Calculated properties

We ran DFT-r2SCAN on Co substituting for Ir in IrO2 (Pa-3) (1 in 16) and found that its substitution energy is -0.59 eV.